Task: estimate the HSE06-D3(BJ)//r2SCAN+rVV10 with a ωB97M-V cluster correction result for the reaction O-ZnCl* + H2O → O-Zn(OH)* + HCl (co-reactant's ligand exchange; following O-H* + ZnCl2 → O-ZnCl* + HCl; the grafted Zn is bonded to one O and one OH of the surface) on α-cristobalite SiO2(101) with 4.9 single silanols per nm² (1.63 nm² cell) (remark: r2SCAN+rVV10 missed its lab check on barriers).
Answer: Ea (from the adsorbed state) 1.72 eV, E(TS) − E(separated reactants) 0.71 eV, reverse barrier height measured from the adsorbed product state 0.18 eV and overall barrier Eb (biggest climb from any state to a downstream state, up to and including desorption) 1.93 eV